DFT results

When a Si–Mg defect pair (Si(C)–Mg(Si)) in 4H-silicon carbide (4H polytype, charge 0, on the Si site with 4 C at 1.88 to 1.89 Å and the C site with 4 Si at 1.89 Å, atom: Si with 3 Si at 2.20 Å and 1 Mg at 2.44 Å, part of the defect) is calculated with HSE06 ΔSCF on r2SCAN geometries (remark: such values missed their lab check; the frozen core may make Si's shifts 10 to 20% too large), the Si 2p XPS chemical shift vs. the mean of all silicon sites in the defect-free crystal is -1.50 eV.
We ran r2SCAN ΔSCF on HSE06 geometries on a Si atom (bonded to 1 H at 1.46 Å and 3 O at 1.63 to 1.65 Å; bonded to the added H; 2.0 Å into the amorphous SiO2 from the interface) at interstitial H (charge -1; 2.0 Å into the amorphous SiO2 from the interface) in a stack of SiO₂ on the (001) surface of Si₀.₅Ge₀.₅ constrained in plane to the silicon lattice (remark: atoms' shifts narrowly missed their lab check; one small model of the interface; the alloy is an ordered stand-in; the frozen core made Si's shifts 12% too large in test molecules) and found that its EB(Si 2p, with defect) − EB(Si 2p, same atom without defect) is -0.38 eV.
We ran HSE06 ΔSCF on r2SCAN geometries on a H–Si defect pair (Hᵢ–Si(Al)) in rhombohedral lanthanum aluminate (R-3c, no. 167) (charge 0, atom: Si with 6 O at 1.72 to 1.84 Å, part of the defect) (remark: such values missed their lab check; the frozen core may make Si's shifts 10 to 20% too large) and found that its Si 2p BE shift referenced to the silicon-on-aluminum defect with charge +1 is -0.38 eV.
When a Si atom (bonded to 1 F at 1.57 Å and 3 O at 1.61 to 1.64 Å; bonded to the added F; 5.8 Å into the amorphous SiO2 from the other interface) at an O vacancy with added 2 F (charge 0; 5.3 Å into the amorphous SiO2 from the interface) in a stack of a-SiO₂ on a-InGaZnO₄ (model 2) is calculated with r2SCAN ΔSCF on HSE06 geometries (remark: atoms' shifts narrowly missed their lab check; one small model of the interface; the frozen core made Si's shifts 12% too large in test molecules), the EB(Si 2p, with defect) − EB(Si 2p, same atom without defect) is 0.20 eV.
When a Si atom (bonded to 4 C at 1.84 to 1.93 Å; 2.1 Å from the defect's centre; 1.1 Å into the 4H-SiC from the interface) at interstitial H (charge -1; 1.7 Å into the 4H-SiC from the interface) in a stack of SiO₂ on (1-100) 4H-SiC is calculated with HSE06 ΔSCF (remark: atoms' shifts narrowly missed their lab check; one small model of the interface; the frozen core made Si's shifts 12% too large in test molecules), the Si 2p binding energy minus its average over interior sites of the 4H-SiC without the defect is -0.50 eV.
When a Si atom (bonded to 1 H at 1.58 Å and 3 Si at 2.37 to 2.39 Å; bonded to the added H; 2.3 Å into the Si from the interface) at interstitial H (charge +1; 1.3 Å into the Si from the interface) in a stack of Si₄O₅N₂-on-silicon system with (001) substrate orientation is calculated with HSE06 ΔSCF (remark: atoms' shifts narrowly missed their lab check; one small model of the interface; the frozen core made Si's shifts 12% too large in test molecules), the EB(Si 2p, with defect) − EB(Si 2p, same atom without defect) is 1.15 eV.
When a Si atom (bonded to 3 Si at 2.38 to 2.41 Å; 0.0 Å from the defect's centre; 0.5 Å into the Si0.75Ge0.25 from the interface) at a Si dangling bond (backed by three Si) (charge -1; 0.5 Å into the Si0.75Ge0.25 from the interface) in a stack of SiO₂ on the (001) surface of Si₀.₇₅Ge₀.₂₅ constrained in plane to the silicon lattice is calculated with PBEsol ΔSCF on HSE06 geometries (remark: atoms' shifts narrowly missed their lab check; one small model of the interface; the alloy is an ordered stand-in; the frozen core made Si's shifts 12% too large in test molecules), the Si 2p XPS peak shift towards higher binding energy from the mean peak position inside defect-free Si₀.₇₅Ge₀.₂₅ is -1.17 eV, the initial-state contribution to the Si 2p core-level shift relative to the mean line position inside defect-free Si₀.₇₅Ge₀.₂₅ is -1.08 eV and the Si 2p CLS, final-state term (zero at the mean line inside defect-free Si₀.₇₅Ge₀.₂₅) is -0.09 eV.
We ran r2SCAN ΔSCF on HSE06 geometries on a Si atom (bonded to 4 O at 1.61 to 1.64 Å; bonded to the added O; 2.6 Å into the amorphous SiO2 from the Si/SiO2 interface at the channel's upper face) at interstitial O (charge 0; 1.4 Å into the amorphous SiO2 from the Si/SiO2 interface at the channel's upper face) in a stack of HfO₂/SiO₂/Si(001) (remark: atoms' shifts narrowly missed their lab check; one small model of the interface; atoms move off their sites; the frozen core made Si's shifts 12% too large in test molecules; includes this model's interface dipole) and found that its Si 2p CLS vs. the average BE inside defect-free Si is 4.10 eV.
We ran HSE06 ΔSCF on HSE06+D3(BJ) geometries on a Si atom (bonded to 3 O at 1.61 to 1.66 Å and 1 Si at 2.35 Å; 1.3 Å from the defect's centre; 2.0 Å into the amorphous SiO2 from the interface) at an O vacancy (charge 0; 1.8 Å into the amorphous SiO2 from the interface) in a stack of a-SiO₂/1L-MoS₂ heterostructure (remark: atoms' shifts narrowly missed their lab check; one small model of the interface; the frozen core made Si's shifts 12% too large in test molecules) and found that its ΔEB(Si 2p) referenced to the average line position inside the a-SiO₂ layer without the defect is -1.20 eV.
We ran PBEsol ΔSCF on r2SCAN geometries on a vacancy–La defect pair (V(O)–La(Zr)) in zircon-type ZrSiO₄ (charge -1, atom: Si with 3 O at 1.67 to 1.69 Å, 1.5 Å from the defect) (remark: such values missed their lab check; the frozen core may make Si's shifts 10 to 20% too large) and found that its Si 2p core-level shift (CLS) referenced to the ideal bulk crystal is -1.37 eV.
We ran HSE06 ΔSCF on a Si atom (bonded to 1 H at 1.48 Å and 3 O at 1.58 to 1.66 Å; bonded to the added H; 0.2 Å into the amorphous Al2O3 from the interface) at an O vacancy with added 2 H (charge 0; 0.8 Å into the amorphous Al2O3 from the interface) in a stack of a-Al₂O₃-coated a-SiO₂ (remark: atoms' shifts narrowly missed their lab check; one small model of the interface; the frozen core made Si's shifts 12% too large in test molecules) and found that its EB(Si 2p, with defect) − EB(Si 2p, same atom without defect) is 0.21 eV.
We ran r2SCAN ΔSCF on Si on Zr's site next to Si on Zr's site in monoclinic ZrO2 (P21/c) (charge 0, atom: Si with 4 O at 1.65 to 1.67 Å, part of the defect) (remark: such values missed their lab check; the frozen core may make Si's shifts 10 to 20% too large) and found that its Si 2p BE shift referenced to the silicon-on-zirconium defect with charge 0 is -0.55 eV, its initial-state contribution to the Si 2p core-level shift relative to substitutional Si on the Zr site in charge state 0 is -0.64 eV and its core-hole screening contribution to the Si 2p binding-energy shift with respect to substitutional Si_Zr with charge 0 is 0.09 eV.
When a Si atom (bonded to 1 F at 1.61 Å and 3 Si at 2.34 to 2.42 Å; bonded to the added F; 0.7 Å into the Si from the interface) at a Si dangling bond (backed by three Si, a model of the Pb1 centre) with added F (charge 0; at the interface) in a stack of SiO₂-on-silicon system with (001) substrate orientation is calculated with HSE06 ΔSCF (remark: atoms' shifts narrowly missed their lab check; one small model of the interface; the frozen core made Si's shifts 12% too large in test molecules), the EB(Si 2p, with defect) − EB(Si 2p, same atom without defect) is 1.03 eV.
We ran HSE06 ΔSCF on a Si atom (bonded to 3 N at 1.73 to 2.10 Å and 1 Ga at 2.53 Å; 2.5 Å from the defect's centre; 1.7 Å into the amorphous Si3N4 from the interface at the metal face (0001) of Al0.25Ga0.75N) at a Ga dangling bond (backed by three N) (charge -1; 0.5 Å into the Al0.25Ga0.75N from the interface at the metal face (0001) of Al0.25Ga0.75N) in a stack of Si₃N₄ on the polar planes of Al₀.₂₅Ga₀.₇₅N (remark: atoms' shifts narrowly missed their lab check; one small model of the interface; the defect has rebonded away from its first site; the frozen core made Si's shifts 12% too large in test molecules) and found that its ΔEB(Si 2p) referenced to the average line position inside the a-Si₃N₄ layer without the defect is -0.88 eV.
We ran PBEsol ΔSCF on HSE06 geometries on a Si atom (bonded to 4 O at 1.57 to 1.82 Å; 2.7 Å from the defect's centre; 5.3 Å into the amorphous SiO2 from the interface) at an O vacancy (charge +2; 4.3 Å into the amorphous SiO2 from the interface) in a stack of SiO2 on GaN(1-100) (remark: atoms' shifts narrowly missed their lab check; one small model of the interface; the frozen core made Si's shifts 12% too large in test molecules; not converged with the cell's size) and found that its ΔEB(Si 2p) referenced to the average line position inside the a-SiO₂ layer without the defect is 2.02 eV and its initial-state Si 2p CLS vs. the mean line of the defect-free a-SiO₂ interior is 2.12 eV.
We ran PBEsol ΔSCF on r2SCAN geometries on a Ti–Si defect pair (Ti(Hf)–Si(Hf)) in monoclinic hafnium oxide (P2₁/c, no. 14) (charge 0, atom: Si with 4 O at 1.65 to 1.72 Å, part of the defect) (remark: such values missed their lab check; the frozen core may make Si's shifts 10 to 20% too large) and found that its Si 2p BE shift referenced to the silicon-on-hafnium defect with charge 0 is -0.09 eV.